How well do first-principles methods describe Cs2Mn(SeO4)2·6H2O (P21/c)?

Density: calculated: r²SCAN+U 3.03 g/cm³ | measured: 3.008 g/cm³ (single crystal, 293 K)